We ran our DFT code (r2SCAN) on CuGaO2, doped with 10^20.5 cm⁻³ Mg and 10^20.5 cm⁻³ In, grown at 1100 °C with anion share 0.55 and copper share 1 and found that its log10 of the compensating charge concentration in cm⁻³ is 15.57.
We ran VASP (PBEsol) on 10^20.67 cm⁻³ Ta-doped WS₂ from growth at 1100 °C and anion share 0.6 (remark: an upper limit) and found that its log10 of the compensating charge concentration in cm⁻³ is 12.
We ran VASP (PBEsol) on BAs:Be,O ([Be] = 10^18 cm⁻³, [O] = 10^16 cm⁻³) grown at 900 °C with anion share 1 (remark: an upper limit) and found that its log10 of the compensating charge concentration in cm⁻³ is 12.
We ran HSE (33% exact exchange) defect energies in mass-action equations on GeO₂ grown in a hydrogen ambient (10^0 bar, 950 °C, anion share 1) with Al at a doping level of 10^15 cm⁻³ and given a post-growth anneal at 950 °C (remark: hydrogen from H2 or its compound with the anion, whichever gives it the lower chemical potential; an upper limit) and found that its log10 of the compensating charge concentration in cm⁻³ is 12.
When Cu₂O grown in a hydrogen ambient (10^0 bar, 860 °C, anion share 1) with Sr at a doping level of 10^15 cm⁻³ and given a post-growth anneal at 500 °C is calculated with HSE06 defect energies in mass-action equilibrium (remark: hydrogen from H2 or its compound with the anion, whichever gives it the lower chemical potential), the log10 of the compensating charge concentration in cm⁻³ is 13.92.
We ran our DFT code (r2SCAN) on WSe2, doped with 10^20.51 cm⁻³ Nb, grown at 1100 °C with anion share 0.7 (remark: an upper limit) and found that its log10 of the compensating charge concentration in cm⁻³ is 12.
We ran our DFT code (r2SCAN) on GaAs grown in a hydrogen ambient (10^−1 bar, 600 °C, anion share 0.2) with Zn at a doping level of 10^19.3 cm⁻³ and given a post-growth anneal at 400 °C (remark: an upper limit) and found that its log10 of the compensating charge concentration in cm⁻³ is 12.
When 10^18.1 cm⁻³ Ge-doped GaSb from growth at 520 °C and anion share 0 is calculated with our DFT code (r2SCAN) (remark: an upper limit), the log10 of the compensating charge concentration in cm⁻³ is 12.
We ran VASP (PBEsol) on MgTe–ZnTe alloy (10% ZnTe) doped with N to 10^15.6 cm⁻³ and grown at 300 °C, anion share 0.7 and a hydrogen partial pressure of 10^0 bar (remark: an upper limit) and found that its log10 of the compensating charge concentration in cm⁻³ is 12.
When 4H-SiC, doped with 10^17.9 cm⁻³ Al, grown at 1400 °C with anion share 1 and 10^−3 bar of hydrogen, annealed at 1250 °C is calculated with our DFT code (r2SCAN) (remark: hydrogen from H2 or its compound with the anion, whichever gives it the lower chemical potential; an upper limit), the log10 of the compensating charge concentration in cm⁻³ is 12.
When SnSe grown in a hydrogen ambient (10^−2.5 bar, 400 °C, anion share 1) with Na at a doping level of 10^18.15 cm⁻³ and given a post-growth anneal at 275 °C is calculated with VASP (PBEsol) (remark: an upper limit), the log10 of the compensating charge concentration in cm⁻³ is 12.
When 10^18.5 cm⁻³ Mg-doped GaAs from growth at 600 °C and anion share 0.5 is calculated with our DFT code (r2SCAN) (remark: an upper limit), the log10 of the compensating charge concentration in cm⁻³ is 12.
When Ga-doped Ge (10^20 cm⁻³) grown at 900 °C is calculated with HSE (25% exact exchange in Si, 33% in Ge) defect energies with mass action (remark: an upper limit), the log10 of the compensating charge concentration in cm⁻³ is 12.
When beryllium-doped GaP containing 20 mol% AlP, with a dopant concentration of 10^17.85 cm⁻³, after growth in 10^−1 bar of hydrogen at 850 °C and anion share 0.45 followed by annealing at 550 °C is calculated with VASP (PBEsol) (remark: an upper limit), the log10 of the compensating charge concentration in cm⁻³ is 12.
We ran VASP (PBEsol) on CuAlO2, doped with 10^20 cm⁻³ Mg, grown at 1100 °C with anion share 0.8 and copper share 1 and found that its log10 of the compensating charge concentration in cm⁻³ is 16.11 and its dopant supersaturation is -0.920 eV.
When BP with 40% BAs, doped with 10^18.5 cm⁻³ Be, grown at 900 °C with anion share 0.25 and 10^−3 bar of hydrogen, annealed at 575 °C is calculated with VASP (PBEsol with hybrid band edges) (remark: an upper limit), the log10 of the compensating charge concentration in cm⁻³ is 12.
When 10^20.67 cm⁻³ Nb-doped MoS₂ from growth at 1100 °C and anion share 0.9 is calculated with HSE06 defect energies with mass action (remark: an upper limit), the log10 of the compensating charge concentration in cm⁻³ is 12.
We ran our DFT code (r2SCAN) on MoSe2, doped with 10^20.55 cm⁻³ Nb, grown at 1100 °C with anion share 0.7 (remark: an upper limit) and found that its log10 of the compensating charge concentration in cm⁻³ is 12.
When ZnTe grown in a hydrogen ambient (10^−1 bar, 500 °C, anion share 0) with P at a doping level of 10^18 cm⁻³ and given a post-growth anneal at 450 °C is calculated with VASP (PBEsol) (remark: an upper limit), the log10 of the compensating charge concentration in cm⁻³ is 12.
We ran our DFT code (r2SCAN) on 10^19.11 cm⁻³ Na-doped SnS from growth at 390 °C and anion share 1 (remark: an upper limit) and found that its log10 of the compensating charge concentration in cm⁻³ is 12.
When GaP, doped with 10^17 cm⁻³ Be, grown at 700 °C with anion share 0.3 is calculated with VASP (PBEsol with hybrid band edges) (remark: an upper limit), the log10 of the compensating charge concentration in cm⁻³ is 12.
We ran our DFT code (r2SCAN) on Al-doped Ge (10^20.22 cm⁻³) grown at 900 °C (remark: an upper limit) and found that its log10 of the compensating charge concentration in cm⁻³ is 12.
We ran HSE06 defect energies with mass action on 10^19.3 cm⁻³ Nb-doped MoTe₂ from growth at 800 °C and anion share 0.3 (remark: an upper limit) and found that its log10 of the compensating charge concentration in cm⁻³ is 12.
We ran VASP (PBEsol with hybrid band edges) on 10^15.8 cm⁻³ As-doped MoTe₂ from growth at 800 °C and anion share 0.4 (remark: an upper limit) and found that its log10 of the compensating charge concentration in cm⁻³ is 12.